DD-r2SCAN run on baddeleyite (ZrO2), gallium–vacancy defect pair (Ga_Zr–V_O), most stable configuration of each charge state (remark: the supercell may bias an open shell's anisotropy; not checked against measurements) finished: formation energy shift per percent of tensile biaxial (001) strain, q = +2, at E_F = E_V = 95 meV/%, dE_f/dε (uniaxial stress ∥ [100], tensile ε > 0, q = +2, E_F = E_VBM) = 56 meV/%
rev-vdW-DF2 with HSE06 band edges run on stibnite (Sb2S3), barium-on-antimony substitution, at the 4c position, 6 × S at ⟨d⟩ = 2.84 Å, Δμ = 0 for every species exchanged, relative to its elemental phase (remark: not checked against measurements) finished: defect formation enthalpy with the Fermi energy at midgap = -3.74 eV, lowest-formation-energy charge state at midgap = -1 e
r2SCAN ΔSCF on HSE06 geometries run on GaN with SiO2 films on its polar faces, Si atom (bonded to 2 O at 1.59 Å, 1 N at 1.82 Å and 1 Si at 2.37 Å; 1.3 Å from the defect's centre; 1.1 Å into the amorphous SiO2 from the interface at the N face (000-1) of GaN) at an O vacancy (charge 0; 1.3 Å into the amorphous SiO2 from the interface at the N face (000-1) of GaN) in a stack (remark: atoms' shifts narrowly missed their lab check; one small model of the interface; the frozen core made Si's shifts 12% too large in test molecules) finished: Si 2p BE shift vs. the same atom without the defect = -0.61 eV
r2SCAN+rVV10 run on α-cristobalite SiO2(101) surface with 4.9 single silanol groups/nm², reaction O-H* + Ti(C5Me5)(OMe)3 → O-Ti(C5Me5)(OMe)2* + MeOH (first ligand exchange), in-plane supercell area of 1.63 nm² finished: TS bond length of the new H-O bond = 1.17 Å, TS bond length of the new Ti-O bond = 2.26 Å, TS bond length of the scissile O-H bond = 1.23 Å, TS bond length of the scissile Ti-O bond = 2.10 Å, lower bound on the imaginary barrier frequency ω‡ = 566 cm⁻¹
r2SCAN+rVV10 run on shorted FeCAP made of (001)-oriented Pca21 Hf0.5Zr0.5O2 and (111)-oriented, titanium-terminated TiN electrodes, 8 cation planes thick, ordered alloy, rock-salt TiN strained to fit the film, abrupt single-domain model, polarization counted from cubic fluorite, with Hf in place of all the outermost cations at its top interface, polarized away from the top interface, at the interface that the polarization points away from (remark: not checked against measurements; the film became distorted at an interface) finished: areal density of contacts between oxygen in the film and titanium in the electrode = 22.7 per nm², smallest interatomic separation between film-side O and electrode-side Ti = 2.07 Å, average O–Ti contact length (O in the film, Ti in the electrode) = 2.16 Å, areal density of contacts between hafnium in the film and titanium in the electrode = 26.5 per nm², smallest interatomic separation between film-side Hf and electrode-side Ti = 2.89 Å, average Hf–Ti contact length (Hf in the film, Ti in the electrode) = 3.42 Å
rev-vdW-DF2 run on CH2CH2CH2CH2CH2CH ring adsorbed on Rh(100) finished: Bader charge on the adsorbate (net) = -0.05 e, ΔΦ upon adsorption (1 adsorbate per 1.16 nm²) = -0.75 eV, largest harmonic frequency of the adsorbed species = 2969 cm⁻¹
r2SCAN+rVV10 run on Si dangling bond back-bonded to three Si atoms near the SiO2/Si(001) interface (model 3), 0.8 Å into the Si from interface 2, total charge 0, reaction: Si• + NH3 → Si-NH2 + H (remark: one path at one site in one model; the bonds that change differ from those named; the released atom ends up bonded, not free; not checked against measurements) finished: energy of the transition state with respect to the neutral dangling bond plus free NH3 = 0.93 eV
r2SCAN run on substitutional beryllium on an tungsten site in a-W39Si23N38, mean value over the sites sampled (remark: not checked against measurements; a learned potential made the glass; some hops differ from the host atom's; only 2 sites gave a value; sites were chosen for an easy hop of the host's atom) finished: binding energy with an adjacent tungsten vacancy, positive when binding is favorable = 0.02 eV, vacancy-hop activation energy relative to W self-diffusion (migration barrier difference minus binding energy) = -1.18 eV
r2SCAN run on a-InGaO (In:Ga = 2:1), In atom (bonded to 6 O at 2.05 to 2.32 Å), quenched structure 5, no defects (remark: such values missed their lab check, which had only other elements; a learned potential made the glass) finished: QCC C_Q for In-115 = -257 MHz, asymmetry parameter η of the electric field gradient tensor = 0.38
HSE06 (relaxed in HSE06) + transition-state theory with r2SCAN prefactors run on H at an interstitial site in amorphous In-Si-Zn oxide (In:Si:Zn = 3:1:2 at. ratio), mean across sites (remark: a learned potential made the glass; not checked against measurements; in r2SCAN it would probably ionise first at some sites) finished: order of magnitude (log10) of the per-second rate of the lowest-barrier H hop among the metals at 100 °C, charge state -1 = 1.8, order of magnitude (log10) of the per-second rate of the lowest-barrier H hop among the metals at 250 °C, charge state -1 = 5.0, order of magnitude (log10) of the per-second rate of the lowest-barrier H hop among the metals at 400 °C, charge state -1 = 6.8
ωB97M-V//r2SCAN+rVV10 run on F-terminated α-Al2O3(0001) (15.3 F/nm²), ligand transfer F* + TiCl4 → Cl* + TiFCl3, which hands Cl to a top Al atom (originally bonded to 3 O and 3 F; already with 2 Cl in place of as many F), surface area of 1.37 nm² per cell (remark: r2SCAN+rVV10 missed its lab check on barriers; a higher saddle may lie on the way; a lower path may exist; a surface atom is also pulled from its site; the saddle may be that of another motion) finished: activation energy E_a, referenced to the adsorbed state = 2.04 eV, transition state energy with respect to the separated reactants = 1.64 eV, reverse barrier from an intermediate = 0.68 eV
r2SCAN+rVV10 run on 4H-SiC(11-20), clean before adsorbing 29.8 H nm⁻², surface area of 1.07 nm² per cell (remark: a rebuilt layer, which a real surface needn't reach) finished: back-bond scission count per cell = 12
r2SCAN on r2SCAN+rVV10 geometries run on vitreous TiO2, one triplet O2 molecule, at one cell's bottleneck, in a ring of 4 Ti and 4 O atoms, centred 1.95 Å from the nearest atom of the undisturbed glass, closest contact O to Ti 2.26 Å (remark: not checked against measurements; a learned potential made the glass; bonds of the glass change; the search can miss sites where the gas takes an electron or reacts; the gas is partly an ion, which semilocal DFT favours; a lower path may be missing) finished: E_a for permeation (highest transition state on the easiest route through the glass vs. the free gas) = 3.53 eV, activation energy for diffusion, from the most stable site to the top of the easiest path through the glass = 2.36 eV
r2SCAN run on CdTe (space group F-43m), in biaxial tension in (110), equal strains in the plane, free along its normal (remark: past the first instability in r2SCAN) finished: elastic strain energy per atom under a biaxial strain of 12% = 187.4 meV/atom, elastic strain energy per atom under a biaxial strain of 14% = 245.2 meV/atom, elastic strain energy per atom under a biaxial strain of 16% = 305.7 meV/atom, elastic strain energy per atom under a biaxial strain of 18% = 366.6 meV/atom
PW6B95-D3(BJ) on a saddle from the learned potential OrbMol-v2 run on homogeneous gas-phase silylation step RuCl4 + Si2Cl6 → Ru(SiCl3)Cl3 + SiCl4 (remark: not checked against measurements; DFT didn't confirm this saddle; a ground state's spin is unsure) finished: saddle-point electronic energy on the singlet PES relative to the reactant asymptote = 78.7 kJ mol⁻¹
transition-state theory on r2SCAN+rVV10 run on single adsorbed platinum atom on (111)-oriented copper strained 1.5% in biaxial tension (remark: not checked against measurements; only a scale, as the barrier is under 3 kT) finished: surface-diffusion hop rate per path, lowest-barrier direction, 25 °C = 1.9e+11 s⁻¹, surface-diffusion hop rate per path, lowest-barrier direction, 100 °C = 3e+11 s⁻¹, surface-diffusion hop rate per path, lowest-barrier direction, 250 °C = 5.2e+11 s⁻¹, surface-diffusion hop rate per path, lowest-barrier direction, 400 °C = 6.9e+11 s⁻¹
r2SCAN+rVV10 run on Zn4 adsorbed on single-layer 1T-HfS2, lowest-energy flat-lying configuration finished: shortest intracluster Zn–Zn distance = 2.35 Å, shortest interatomic distance to S in the surface = 2.32 Å, total Bader charge of the cluster = 1.33 e, net Hirshfeld spin moment of the cluster = 0.0 μB, binding energy of the cluster to the surface, relative to the free cluster in the same frozen geometry (positive if bound) = 3.36 eV
HSE06 run on lithium- and titanium-codoped wurtzite GaN, with 8.33% and 16.7% of cation sites occupied, respectively, zero stress, one Ga36Ti8Li4N48 special quasirandom structure (SQS) (remark: this method missed its lab check) finished: computed E_g (counting any defect levels) = 2.26 eV
optB88-vdW//rev-vdW-DF2 run on reaction SiH4* + F* -> SiH3* + HF* on silicon-terminated Mo3Si(110) precovered with 17.7 F/nm², in-plane cell area 1.35 nm² (remark: the same calculation in rev-vdW-DF2 missed its lab check on clean surfaces' barriers; the surface itself rearranges; the layer rearranges into a higher form than its reference, and a lower one may exist; only an estimate, as no saddle converged) finished: activation energy of the reverse reaction from the separately adsorbed products = 1.25 eV
LAK on r2SCAN geometries run on a-InGaO (In:Ga = 1:5), O atom (bonded to 3 Ga; 3.68 Å from the defect) at an O vacancy with two H 4.2 and 7.2 Å away (charge +2; as one H on metal and a hydroxyl; the missing O was bonded to 3 Ga; the metals nearest to the vacant site are Ga at 1.9 Å, Ga at 2.2 Å, Ga at 2.3 Å, Ga at 3.0 Å and Ga at 3.0 Å) (remark: such values missed their lab check; a learned potential made the glass) finished: ¹⁷O quadrupole coupling constant (C_Q) = 3.84 MHz
RPBE//rev-vdW-DF2 run on dissociation of adsorbed cyclo[CH(SiCl2)CHCHCHCH] into adsorbed Cp and SiCl2 on the Si-terminated HfSi(210) surface (lattice parameters b < c < a) (remark: not checked against measurements) finished: reaction energy at infinite separation of the adsorbed species = -0.38 eV
G0W0@ωB97X-D3(BJ)//ωB97X-D3(BJ) run on gaseous SiEt4, name: tetraethylsilane (remark: not checked against measurements) finished: electron binding energy of occupied level 11, numbered downward from the highest with degenerate levels taken together = 20.5 eV, electron binding energy of occupied level 12, numbered downward from the highest with degenerate levels taken together = 23.8 eV, electron binding energy of occupied level 13, numbered downward from the highest with degenerate levels taken together = 24.3 eV
rev-vdW-DF2 run on uncovered (110) face of molybdenum, band of the symmetric C-H stretch of CH3 bonded to N (one mode per cell) at the reacting site after the step SiMe3(NMe2) → SiMe3* + NMe2*, in-plane cell area of 1.1 nm² (remark: such values missed their lab check in r2SCAN+rVV10; the product may have lower forms) finished: harmonic wavenumber = 2799 cm⁻¹
r2SCAN run on iridium interstitial in amorphous ZrO2, +1 charge state, average over supercells (remark: a learned potential made the glass; a saddle is unconfirmed) finished: QTAIM charge of Ir at the transition state of migration = 0.47 e, net spin moment at the transition state of migration = 0.0 μB, nearest-neighbor distance of Ir at the transition state of migration = 2.03 Å, strain energy of the glass at the transition state of migration = 2.68 eV